Simulation summary

- Si(100)-(2×1), with one OH and one H on each dimer, and every OH on the same side of the row, surface Si atom (bonded to O and 2 Si, and to F of the adsorbate; 0.7 Å below the adsorbate-free surface's top heavy atom) beside reacted SF4 (split into F2S (with no bond to the surface) and 2 × F (on Si)), coverage 0.85 per nm²: r2SCAN on r2SCAN+rVV10 geometries (remark: the surface is metastable, as it has a lower form; other products may be lower) Bader charge of Si (ground state) 1.61 e, Bader charge of Si (with the core hole, counting its charge) 1.03 e
- 4H-SiC, boron-sulfur pair (B_C–S_C), 4H polytype, charge +1, on the C site with 4 Si at 1.89 Å and the C site with 4 Si at 1.88 to 1.90 Å, atom: Si with 2 C at 1.85 Å, 1 B at 1.87 Å and 1 S at 2.20 Å, 1.9 Å from the defect: r²SCAN Bader charge of Si (ground state) 2.51 e, change in the Bader charge of Si (from the perfect crystal) -0.23 e
- α-cristobalite SiO2(101) slab terminated by 2.4 Me3SiO and 2.4 OH groups per nm² of surface, Si atom (in a molecule with no bond to the surface; bonded to 4 O) of intact adsorbed Si(OEt)4, surface coverage 0.61 nm⁻²: r2SCAN on r2SCAN+rVV10 geometries (remark: one of several forms of this termination) Bader charge of Si (ground state) 3.20 e, Bader charge of Si (with the core hole, counting its charge) 3.42 e, adsorbate's gain of Bader electrons with the core hole (which overstates the charge transfer) 0.07
- bare Cu2O(111) surface, Si atom (in Cl3Si; bonded to 3 Cl, and to O of the surface) of reacted SiCl4 (split into Cl3Si (on Cu and O) and Cl (on Cu)), surface coverage 0.81 nm⁻²: r2SCAN on r2SCAN+rVV10 geometries (remark: another termination may be more stable; the surface is metastable, as it has a lower form; includes a rearrangement of the slab; other products may be lower; less sure, as electrons probably drifted into a level that the hole pulls down) Bader charge of Si (with the core hole, counting its charge) 2.51 e, adsorbate's gain of Bader electrons with the core hole (which overstates the charge transfer) 0.47
- amorphous HfO2 with 6.7 OH per nm², Si atom (bonded to O and 3 C) of intact adsorbed SiMe3(OH), coverage 0.84 per nm²: r2SCAN on r2SCAN+rVV10 geometries (remark: one small patch, and a learned potential made the glass) Bader charge of Si (ground state) 2.90 e, Bader charge of Si (with the core hole, counting its charge) 2.17 e, adsorbate's gain of Bader electrons with the core hole (which overstates the charge transfer) 0.11
- hydroxyl-covered α-Al2O3(0001) bearing 5.1 bridging and 5.1 terminal OH per nm², Si atom (in SiH3; bonded to 3 H, and to O of the surface) of the adsorbed product of the step O-H* + SiH3(NiPr2) → O-SiH3* + HNiPr2, surface coverage 0.73 nm⁻²: r2SCAN on r2SCAN+rVV10 geometries (remark: the product may have lower forms) Bader charge of Si (ground state) 2.80 e, Bader charge of Si (with the core hole, counting its charge) 2.20 e, adsorbate's gain of Bader electrons with the core hole (which overstates the charge transfer) 0.25